With r2SCAN, we obtain for the (001) surface plane of tetragonal RbB2AsO6 (space group I-42d) a surface energy γ of 0.18 J/m2. Calculations on the (0001) surface of AuSbTe4 (space group P-3m1) with r2SCAN+D4 yield a surface energy γ of 0.17 J/m2. With r2SCAN, we obtain for the (331) surface of Ca6Sn2NCl (space group Fm-3m) a surface energy γ of 0.78 J/m2. With r2SCAN, we obtain for the (100) surface plane of tetragonal B2AsP (space group I-42d) a surface energy γ of 1.83 J/m2. Calculations on the (10-1) surface plane of triclinic Li3NiIr5Zn (space group P1) with r2SCAN yield a surface energy γ of 1.76 J/m2. Calculations on the (100) surface plane of orthorhombic La2MgO4 (space group Pbcm) with r2SCAN yield a surface energy γ of 1.13 J/m2. With r2SCAN, we obtain for the (10-11) surface plane of trigonal SrSiTeO6 (space group P312) (remark: may be polar) a surface energy γ of 1.09 J/m2. With r2SCAN, we obtain for the (112) surface of Fe4N (space group I4/mmm) a surface energy γ of 2.20 J/m2. With r2SCAN+rVV10, we obtain for the (211) surface plane of tetragonal LiScAl2 (space group P4/mmm) a surface energy γ of 1.44 J/m2. Calculations on the (110) surface plane of tetragonal Na3PSe4 (space group P-42_1c) with r2SCAN+rVV10 (remark: perhaps lowered by a distortion) yield a surface energy γ of 0.38 J/m2. Calculations on the (02-21) surface of CoRu3Sb9Te3 (space group R3) (no spin) with r2SCAN yield a surface energy γ of 0.83 J/m2. With r2SCAN+rVV10, we obtain for the (01-1) surface of Cs4Te3S3 (space group P1) a surface energy γ of 0.26 J/m2. With r2SCAN+rVV10, we obtain for the (101) surface plane of tetragonal ZnSb2 (space group P4_32_12) (remark: perhaps lowered by a distortion) a surface energy γ of 0.57 J/m2. With r2SCAN, we obtain for the (100) surface plane of tetragonal ZrRuOsSi (space group P4/nmm) a surface energy γ of 2.21 J/m2. With r2SCAN, we obtain for the (103) surface plane of ThCr2Si2-type BaPd2As2 (space group I4/mmm) a surface energy γ of 0.50 J/m2. Calculations on the (100) surface plane of cubic Nd3Au3As4 (space group I-43d) with r2SCAN (remark: perhaps lowered by a distortion) yield a surface energy γ of 0.98 J/m2.